Simulation summary

Formula	Symmetry	Method	Result
HgZn3S3Te	P3m1	Stillinger-Weber (force field)	elastic stiffness constant C44 26.09 GPa; Voigt-Reuss-Hill Poisson ratio ν_VRH 0.343; vL (polycrystal) 5.048 km/s; polycrystalline transverse sound velocity 2.467 km/s; ΘD (elastic) 288.6 K
cobalt tungsten germanide Co2WGe3	P-4m2	MACE-MPA-0 (machine-learned potential)	elastic stiffness constant C44 50.27 GPa; Voigt-Reuss-Hill Poisson ratio ν_VRH 0.333; vL (polycrystal) 4.996 km/s; polycrystalline transverse sound velocity 2.499 km/s; ΘD (elastic) 337.2 K
InGa5BSb7	R3m	PET-OMAD-S (machine-learned potential)	elastic stiffness constant C44 22.36 GPa; Voigt-Reuss-Hill Poisson ratio ν_VRH 0.286; empirical Vickers hardness estimate 3.830 GPa; vL (polycrystal) 3.860 km/s; polycrystalline transverse sound velocity 2.112 km/s; ΘD (elastic) 231.8 K
Ti3Fe2Pd	P4/mmm	PET-OMat-S (machine-learned potential)	elastic stiffness constant C44 51.99 GPa; Voigt-Reuss-Hill Poisson ratio ν_VRH 0.340; vL (polycrystal) 5.871 km/s; polycrystalline transverse sound velocity 2.892 km/s; ΘD (elastic) 402.3 K